compound & space group & system & functional & result \\
\hline
Ni2Cu4Al & R3m & -0.8% biaxial strain in the (0001) plane & EAM (force field) & E$_{strained}$ − E$_{unstrained}$ 1.092 meV per atom; avg. in-plane stress (+ = tension) -1.856 GPa \\
tetragonal ZnY$_2$Pd$_3$ & P4/mmm, no. 123 & (001) biaxial strain, ε$_∥$ = +2%, ε$_⊥$ = 0 & PET-OMat-S (machine-learned potential) & E$_{strained}$ − E$_{unstrained}$ 9.098 meV per atom; avg. in-plane stress (+ = tension) 3.608 GPa \\
rhombohedral InAl$_3$Sb$_2$As$_2$ & R3m, no. 160 & -1.5% equibiaxial strain in (0001) & MACE-MPA-0 (machine-learned potential) & E$_{strained}$ − E$_{unstrained}$ 3.948 meV per atom; avg. in-plane stress (+ = tension) -1.542 GPa \\
monoclinic ZrSnS$_2$Se$_2$ & Cm, no. 8 & +1.5% equibiaxial strain in (010) & PET-MAD-S 1.6 (machine-learned potential) & E$_{strained}$ − E$_{unstrained}$ 2.914 meV per atom; avg. in-plane stress (+ = tension) 1.204 GPa \\
wurtzite indium(III) antimonide & - & [0001] axis strained uniaxially by -2.4% & DFT (PBEsol) & E$_{strained}$ − E$_{unstrained}$ 4.676 meV per atom; uniaxial stress (tension positive) -1.701 GPa \\
willemite-II silicon nitride & - & +1% equibiaxial strain in (001) & MACE-MPA-0+D3(BJ) (machine-learned potential) & E$_{strained}$ − E$_{unstrained}$ 2.227 meV per atom; avg. in-plane stress (+ = tension) 3.754 GPa \\
cubic UNi$_5$ & F$\bar{4}$3m, no. 216 & +3% equibiaxial strain in (111) & LDA+SOC & E$_{strained}$ − E$_{unstrained}$ 23.14 meV per atom; avg. in-plane stress (+ = tension) 9.898 GPa \\
trigonal Cd$_2$ZnS$_2$Te & P3m1, no. 156 & [1$\bar{1}$00] axis strained uniaxially by +1.5% & DFT (PBEsol) & E$_{strained}$ − E$_{unstrained}$ 0.647 meV per atom; uniaxial stress (tension positive) 0.682 GPa \\
BaTiO3 & Amm2 & +5.4% shear strain between [001] and [010] & r2SCAN meta-GGA & E$_{strained}$ − E$_{unstrained}$ 2.378 meV per atom; stress in shear 0.945 GPa \\
OsSn2 & I4/mcm & -3% uniaxial strain along [100] & PET-MAD-S 1.6 (machine-learned potential) & E$_{strained}$ − E$_{unstrained}$ 9.576 meV per atom; uniaxial stress (tension positive) -5.284 GPa \\
rhombohedral Ta$_2$WB$_6$ & R$\bar{3}$m, no. 166 & [11$\bar{2}$0] axis strained uniaxially by -2% & PET-OMat-S (machine-learned potential) & E$_{strained}$ − E$_{unstrained}$ 5.074 meV per atom; uniaxial stress (tension positive) -8.629 GPa \\
rhombohedral CaTcF$_6$ & R$\bar{3}$, no. 148 & -2% equibiaxial strain in (0001) & DFT (PBEsol) & E$_{strained}$ − E$_{unstrained}$ 2.088 meV per atom; avg. in-plane stress (+ = tension) -0.805 GPa \\